DFT results

crystal & system & functional & result \\
\hline
gaseous CaS & name: calcium monosulfide & ωB97M-V//ωB97X-D3(BJ) & Ca 4s share of the extra electron's orbital in the relaxed anion 64 %; S 3p share of the extra electron's orbital in the relaxed anion 12 %; share of the extra electron's orbital in the relaxed anion that lies outside the free atoms' occupied shells 23 %; root-mean-square radius of the extra electron's orbital in the relaxed anion 2.9 Å \\
gaseous Ca(allyl) & name: (allyl)calcium & ωB97M-V//ωB97X-D3(BJ) & Ca 4s share of the extra electron's orbital in the relaxed anion 86 %; share of the extra electron's orbital in the relaxed anion that lies outside the free atoms' occupied shells 10 %; root-mean-square radius of the extra electron's orbital in the relaxed anion 2.9 Å \\